First-principles data

An O atom (bonded to 3 In and 1 Ga; 3.95 Å from the defect) at an O vacancy with one H 2.9 Å away (charge -1; as H on metal; the missing O was bonded to 2 In, 1 Ga and 1 Zn; the metals nearest to the vacant site are Ga at 1.4 Å, In at 2.0 Å, In at 2.2 Å, Zn at 2.4 Å and Ga at 3.2 Å) in amorphous In-Ga-Zn oxide (In:Ga:Zn = 3:1:1) was studied in DFT-r2SCAN (remark: such values missed their lab check; a learned potential made the glass; the structure isn't a minimum in HSE06; it may ionize in a larger cell; metals trap two of the electrons, and in HSE06 such forms are almost never as stable as charge +1), where its ¹⁷O quadrupolar coupling constant C_Q equals -1.67 MHz and its ηQ equals 0.84. Within DFT-r2SCAN, an O atom (bonded to 2 Ga and 1 Zn; to 2 Ga and 2 Zn without the defect; 2.07 Å from the defect) at an O vacancy (charge +2; the missing O was bonded to 2 Ga and 1 Zn; nearest metals Zn at 2.1 Å, Ga at 2.3 Å, Ga at 2.9 Å, Ga at 3.0 Å and Zn at 3.7 Å) in amorphous In-Ga-Zn-O (In:Ga:Zn = 1:2:1) (remark: such values missed their lab check; a learned potential made the glass) is found to have a ¹⁷O quadrupolar coupling constant C_Q of 5.98 MHz and a ηQ of 0.49. Within DFT-r2SCAN, an O atom (bonded to 1 Ga and 3 Zn; 3.30 Å from the defect) at an O vacancy holding two H (charge 0; as two H on metals; the missing O was bonded to 4 Zn; nearest metals Zn at 1.6 Å, Zn at 1.8 Å, Zn at 2.3 Å, Zn at 2.6 Å and Zn at 3.4 Å) in amorphous oxide of Ga and Zn in the atomic ratio 1:2 (remark: such values missed their lab check; a learned potential made the glass) is found to have a ¹⁷O quadrupolar coupling constant C_Q of 2.63 MHz and a ηQ of 0.61. An O atom (bonded to 1 In, 1 Ga and 1 Zn at 1.83 to 2.14 Å) in amorphous In-Ga-Zn-O (In:Ga:Zn = 1:3:2) (sample 6, generated by quenching, no defect introduced) was studied in r2SCAN with semicore states (remark: such values missed their lab check; a learned potential made the glass), where its ¹⁷O quadrupolar coupling constant C_Q equals 4.91 MHz. Within LAK on r2SCAN geometries, an O atom (neighbours Ga at 1.86 Å (which has 5 O), Zn at 2.05 Å (4 O), In at 2.14 Å (5 O), In at 2.30 Å (6 O); 2.92 Å from the defect) at an O vacancy holding two H (charge 0; as two H on metals; the missing O was bonded to 2 In and 2 Ga; nearest metals Ga at 1.6 Å, Ga at 1.9 Å, In at 2.9 Å, In at 3.4 Å and In at 3.5 Å) in amorphous In-Ga-Zn oxide (In:Ga:Zn = 3:2:1) (remark: such values missed their lab check; a learned potential made the glass; includes a lasting rearrangement of the glass; the sign means little, as η is near 1) is found to have a ¹⁷O quadrupolar coupling constant C_Q of -1.69 MHz and a ηQ of 0.86. An O atom (bonded to 3 Ga; 2.81 Å from the defect) at an O vacancy (charge +2; the missing O was bonded to 1 In and 2 Ga; nearest metals Ga at 2.1 Å, In at 2.1 Å, Ga at 2.6 Å, Ga at 3.0 Å and In at 3.5 Å) in amorphous In-Ga-Zn-O (In:Ga:Zn = 1:4:1) was studied in DFT-r2SCAN (remark: such values missed their lab check; a learned potential made the glass), where its ¹⁷O quadrupolar coupling constant C_Q equals 4.85 MHz and its ηQ equals 0.43. Within LAK on r2SCAN geometries, an O atom (bonded to 2 In and 1 Ga; 3.96 Å from the defect) at interstitial H (charge -1; as a hydroxyl; nearest metals Zn at 2.5 Å, Zn at 2.6 Å, Ga at 2.7 Å, In at 2.9 Å and Zn at 3.0 Å) in amorphous In-Ga-Zn-O (In:Ga:Zn = 1:1:2) (remark: such values missed their lab check; a learned potential made the glass; metals trap two of the electrons, and in HSE06 such forms are almost never as stable as charge +1; includes a lasting rearrangement of the glass) is found to have a ¹⁷O quadrupolar coupling constant C_Q of 3.74 MHz. Within LAK on r2SCAN geometries, an O atom (bonded to 1 Ga and 2 Zn at 1.82 to 1.92 Å) in amorphous In-Ga-Zn-O (In:Ga:Zn = 1:3:6) (sample 7, generated by quenching, no defect introduced) (remark: such values missed their lab check; a learned potential made the glass) is found to have a ¹⁷O quadrupolar coupling constant C_Q of 5.04 MHz. An O atom (bonded to 3 In; 3.14 Å from the defect) at interstitial H (charge +1; as a hydroxyl; nearest metals Zn at 2.3 Å, Zn at 2.4 Å, In at 2.7 Å, Zn at 2.9 Å and In at 2.9 Å) in amorphous In-Zn oxide (In:Zn = 2:1) was studied in LAK on r2SCAN geometries (remark: such values missed their lab check; a learned potential made the glass), where its ¹⁷O quadrupolar coupling constant C_Q equals 4.20 MHz. An O atom (bonded to 4 Zn; 2.51 Å from the defect) at an O vacancy holding one H (charge -1; as H on metal; the missing O was bonded to 2 In and 2 Zn; nearest metals In at 1.4 Å, In at 2.3 Å, Zn at 2.4 Å, Zn at 3.1 Å and Zn at 3.1 Å) in amorphous In-Ga-Zn-O (In:Ga:Zn = 2:1:3) was studied in HSE06 on r2SCAN geometries (remark: such values missed their lab check; a learned potential made the glass; it may ionize in a larger cell; metals trap two of the electrons, and in HSE06 such forms are almost never as stable as charge +1; the sign means little, as η is near 1), where its ¹⁷O quadrupolar coupling constant C_Q equals 1.34 MHz. An O atom (bonded to 4 In at 2.10 to 2.30 Å) (the higher in coupling of 2 such) in glassy In2O3 (sample 5, generated by quenching, no defect introduced) was studied in r2SCAN with semicore states (remark: such values missed their lab check; a learned potential made the glass), where its ¹⁷O quadrupolar coupling constant C_Q equals -1.66 MHz. Within HSE06 on r2SCAN geometries, an O atom (bonded to 2 In and 1 Ga; 2.69 Å from the defect) at an O vacancy holding two H (charge 0; as two H on metals; the missing O was bonded to 3 In and 1 Ga; nearest metals Ga at 1.8 Å, In at 2.3 Å, In at 2.4 Å, In at 2.5 Å and In at 3.6 Å) in amorphous In-Ga-Zn oxide (In:Ga:Zn = 10:1:1) (remark: such values missed their lab check; a learned potential made the glass; includes a lasting rearrangement of the glass) is found to have a ¹⁷O quadrupolar coupling constant C_Q of 3.77 MHz.